Computed values

Within DFT (r2SCAN), CaCu2As2 in P4/nmm is found to have an enthalpy of formation of -0.58 eV atom⁻¹. Within DFT (r2SCAN), ScAgGaSn in Pmmm, no. 47 is found to have an enthalpy of formation of -0.37 eV atom⁻¹. CaIrZnSn in C2/m, no. 12 was studied in DFT (r2SCAN), where its enthalpy of formation equals -0.51 eV atom⁻¹. Within r2SCAN+U, CsCr(SO₄)₂ in P-3, no. 147 is found to have an enthalpy of formation of -1.94 eV atom⁻¹. Within DFT (r2SCAN), AuGaS₂ in Fdd2, no. 43 is found to have an enthalpy of formation of -0.47 eV atom⁻¹. EuCo₂P₂ in I4/mmm, no. 139 was studied in DFT (r2SCAN), where its enthalpy of formation equals -0.91 eV atom⁻¹. Ti₄C₂BiS in P-6m2, no. 187 was studied in DFT (r2SCAN), where its enthalpy of formation equals -1.01 eV atom⁻¹. Within r2SCAN+U, kröhnkite-type Na₂Mn(SO₄)₂·2H₂O is found to have an enthalpy of formation of -1.70 eV atom⁻¹. Measurements on it find a formation enthalpy of -732.7 kcal/mol for Na2Mn(SO4)2(H2O)2 (298 K). Sn₄AsTe₂S in P2/m, no. 10 was studied in r2SCAN+rVV10, where its enthalpy of formation equals -0.24 eV atom⁻¹. Within r2SCAN+rVV10, Tl₂Ca₃F₈ in C2/m, no. 12 is found to have an enthalpy of formation of -3.42 eV atom⁻¹. Cs₄CdSb₂ in R-3m, no. 166 was studied in r2SCAN+rVV10, where its enthalpy of formation equals -0.57 eV atom⁻¹. SrNb(BO₃)₂ in P-1, no. 2 was studied in DFT (r2SCAN), where its enthalpy of formation equals -2.84 eV atom⁻¹.